Computed values

| compound | symmetry | system | method | remark | result |
|---|---|---|---|---|---|
| H-passivated Si(001)-(2×1) | - | reaction SnH4(g) + H* → SnH3* + H2(g) (exchange with a surface group; the molecule's Sn atom gives one of its own H atoms to the leaving group, and takes the surface's) at a surface Si atom, surface cell area 2.36 nm² | transition-state theory on HSE06-D3(BJ)//r²SCAN+rVV10 | not checked against measurements | log10 of the rate of crossing the barrier in s⁻¹ (from the gas at 1 Torr, per free site, 400 °C) -8.5; log10 of the rate of crossing the barrier in s⁻¹ (from the gas at 1 Torr, per free site, 600 °C) -5.4; log10 of the rate of crossing the barrier in s⁻¹ (from the gas at 1 Torr, per free site, 800 °C) -3.4; log10 of the rate of crossing the barrier in s⁻¹ (from the gas at 1 Torr, per free site, 1000 °C) -1.9; log10 of the rate constant of crossing the barrier in s⁻¹ (from the adsorbed state, 400 °C) -1.3; log10 of the rate constant of crossing the barrier in s⁻¹ (from the adsorbed state, 600 °C) 2.3 |
| amorphous mixed oxide of indium, gallium and zinc in the atomic proportions 4:2:3 | - | 32 In atoms, defect-free, melt-quenched sample 4 | HSE06 on r²SCAN geometries | such values missed their lab check, which had only other elements; a learned potential made the glass | mean size of the quadrupole coupling C_Q of ¹¹⁵In (over all) 221 MHz; mean size of the quadrupole coupling C_Q of ¹¹⁵In (over the 14 bonded to 5 O) 235 MHz; mean size of the quadrupole coupling C_Q of ¹¹⁵In (over the 17 bonded to 6 O) 209 MHz |
| methylated amorphous SiO2 (a model of SiOCH), with 2.8 Si-CH3 and 1.4 OH per nm² | - | reaction phenol → OPh* + H* (by O-H scission, opening one of the surface's Si-O bonds), 1.45 nm² cell | HSE06-D3(BJ)//r²SCAN+rVV10 | not checked against measurements; one patch of a glass that a learned potential made; the slab may have a lower form | reaction energy (from the separated reactants to the adsorbed products) -0.91 eV |
| gaseous tBuCl | - | name: tert-butyl chloride | binary-encounter-Bethe (BEB) theory on Hartree-Fock orbitals with an ωB97M-V threshold | not checked against measurements | total electron-impact ionization cross section at 12 eV 0.343 Å²; total electron-impact ionization cross section at 15 eV 1.45 Å²; total electron-impact ionization cross section at 20 eV 4.49 Å²; total electron-impact ionization cross section at 30 eV 9.09 Å²; total electron-impact ionization cross section at 50 eV 13.0 Å²; total electron-impact ionization cross section at 70 eV 13.8 Å² |
| β-Si3N4(0001) surface terminated with 6.0 OH nm⁻² and 6.0 NH nm⁻² | - | dimethylbis(methylcyclopentadienyl)hafnium adsorbed, 1.50 nm² surface unit cell | r²SCAN+rVV10 | not checked against measurements; the slab has a lower form | molecular adsorption energy (negative if bound) -0.80 eV |
| cubic copper cobalt sulfide | Fd-3m | cell and coordinates from the r²SCAN meta-GGA | LAK | - | mean Fermi velocity 2.92 ×10⁵ m/s |
| subsurface fluorine occupying an interstitial position in Ir(111) | - | adsorbate density 5.2 F nm⁻² (3/cell), lowest-energy position of the weakest-bound atom for depths from 2.15 to 4.3 Å, remaining adsorbates on the surface | r²SCAN+rVV10 on rescaled rev-vdW-DF2 geometries | the same calculation in rev-vdW-DF2 missed its lab check on pure metals; metastable, as a structure with a displaced host atom lies over 1 eV lower; reference state: metastable, as a structure with another adatom moved lies lower | energy relative to F on the surface 6.55 eV |
| amorphous Al2O3 with 7.2 OH per nm² | - | MoO2Cl2 adsorbed on a full inhibitor layer of butylphosphonic acid (bound by BuPO3H2 + OH* → PC4H10O3* + H2O; 5.4 per nm²), less one molecule per cell,, 1.11 nm² cell | transition-state theory on optB88-vdW//r²SCAN+rVV10 | not checked against measurements; one patch of a glass that a learned potential made; the reference layer relaxed to a lower form; the slab has a lower form; with estimated vibrations | Arrhenius activation energy of molecular desorption (400 °C) 1.13 eV; log10 of the rate constant of molecular desorption in s⁻¹ (250 °C) 7.5; log10 of the rate constant of molecular desorption in s⁻¹ (400 °C) 10.0; log10 of the rate constant of molecular desorption in s⁻¹ (550 °C) 11.5 |
| Si at the Σ5 (210)/[001] symmetric tilt GB in body-centred cubic Mo | - | solute coverage of one atom per 0.89 nm² | GGA-PBEsol | the same calculation in r2SCAN missed its lab check | segregation energy from a substitutional site in bulk Mo (negative if bound) (most stable site) -1.27 eV |
| a free-standing (101) film of 6 cation layers cut from tetragonal (P42/nmc) Hf0.5Zr0.5O2 | - | indexed on a 3.6 × 3.6 × 5.2 Å cell, Hf and Zr in alternate planes, with 2 H2O taken up on each face per 45 Å² cell | r²SCAN+rVV10 | not checked against measurements; sensitive to the arrangement of H; the k-mesh can miss a band edge | electron affinity (from the bulk band edge, face with the higher vacuum level) 2.35 eV; electron affinity (from the bulk band edge, face with the lower vacuum level) 2.19 eV |
| Si(OEt)4 adsorbed on bare monoclinic ZrO2(-111) | - | non-dissociative adsorption, θ = 0.75 nm⁻² | r²SCAN+rVV10 | - | net Bader charge on the adsorbate 0.10 e; vacuum level shift on adsorption -0.99 eV |
| W(NtBu)2(NMe2)2 adsorbed on fluorinated monoclinic HfO2(-111), with 18.3 F per nm² | - | non-dissociative adsorption, θ = 0.57 nm⁻² | HSE06-D3//r²SCAN+rVV10 | not checked against measurements; the surface is metastable, as it has a lower form; a bond of the surface opens | adsorption energy (negative if bound) -1.60 eV |